First-principles data

compound, system, theory, remark, harmonic free energy of adsorption at 10 Pa and 200 °C [eV], harmonic free energy of adsorption at 10 Pa and 300 °C [eV], harmonic free energy of adsorption at 10 Pa and 400 °C [eV]
RhF4 adsorbed on Si-terminated MnP-type RhSi(011) (axes b < a < c), -, RPBE//rev-vdW-DF2, the same calculation in rev-vdW-DF2 missed its lab check on binding energies, -3.18, -2.90, -2.62
CH3NH2 adsorbed on Al/Sc-terminated Al3Sc(111), -, RPBE//rev-vdW-DF2, the same calculation in rev-vdW-DF2 missed its lab check on binding energies, 0.56, 0.80, 1.03
N2 adsorbed on Mo(321), -, r²SCAN+rVV10//rev-vdW-DF2, the same calculation in rev-vdW-DF2 missed its lab check on binding energies, -0.83, -0.58, -0.32
Cu(hfac)2 adsorbed on Al-terminated θ-CuAl2(001), hfac: hexafluoroacetylacetonate, optB88-vdW//rev-vdW-DF2, the same calculation in rev-vdW-DF2 missed its lab check on binding energies, -5.07, -4.74, -4.42
CH3CH2CH2CH3_ads on tungsten (110), -, optB88-vdW//rev-vdW-DF2, the same calculation in rev-vdW-DF2 missed its lab check on binding energies, 0.57, 0.80, 1.03
CO2_ads on copper (111), -, r²SCAN+rVV10//rev-vdW-DF2, the same calculation in rev-vdW-DF2 missed its lab check on binding energies, 0.73, 0.92, 1.10
AlH(CH3)Cl adsorbed on the Al/Rh-terminated RhAl(110) surface, -, optB88-vdW//rev-vdW-DF2, the same calculation in rev-vdW-DF2 missed its lab check on binding energies, -1.25, -0.99, -0.73
SiO on the Si-terminated (111) surface of NiSi2, -, rev-vdW-DF2, this method missed its lab check on binding energies, -1.32, -1.07, -0.82
BH2N(C(CH3)(NCH3))(CH3) adsorbed on Ru(10-11), -, r²SCAN+rVV10//rev-vdW-DF2, the same calculation in rev-vdW-DF2 missed its lab check on binding energies, -2.80, -2.46, -2.13
SiH2Br2(ads) on the mixed Si–Ti termination of C54-TiSi2(131) (unit cell edges a < b < c), -, r²SCAN+rVV10//rev-vdW-DF2, "the same calculation in rev-vdW-DF2 missed its lab check on binding energies; an adsorbate has partly split; some starts fell apart, so it may be short-lived", -0.68, -0.42, -0.17
CpH adsorbed on Al-terminated γ-TiAl(110), -, optB88-vdW//rev-vdW-DF2, the same calculation in rev-vdW-DF2 missed its lab check on binding energies, 0.58, 0.83, 1.08
(CH3)3CNH2 adsorbed on Si-terminated t-WSi2(112), -, optB88-vdW//rev-vdW-DF2, the same calculation in rev-vdW-DF2 missed its lab check on binding energies, -0.10, 0.16, 0.42
N2H4 adsorbed on the Hf/N-terminated HfN(100) surface, -, RPBE//rev-vdW-DF2, the same calculation in rev-vdW-DF2 missed its lab check on binding energies; the program warned about an electronic state, 0.68, 0.94, 1.19
adsorbed CH3NCCH2 on Sc–Si-terminated ScSi(010) (lattice constants ordered c < a < b), -, r²SCAN+rVV10//rev-vdW-DF2, the same calculation in rev-vdW-DF2 missed its lab check on binding energies, -1.53, -1.24, -0.96
adsorbed BH2OC(CH3)(CHC(CH3)(O)) on Rh(111), -, rev-vdW-DF2, "this method missed its lab check on binding energies; some starts fell apart, so it may be short-lived", -0.52, -0.22, 0.08
Al(N(CH3)2)2Cp(ads) on aluminum/iridium-terminated IrAl(110), -, r²SCAN+rVV10//rev-vdW-DF2, the same calculation in rev-vdW-DF2 missed its lab check on binding energies, -2.51, -2.15, -1.80